DFT results

According to r2SCAN+U, MnFe(BO3)2 (P-1) has a mean spins with what they induce (Mn) of 4 μB and a mean spins with what they induce (Fe) of 5 μB. At the r²SCAN level, Mn1 S3 Zr1 (P21/m, #11) shows a mean spins with what they induce (Mn) of 4.94 μB.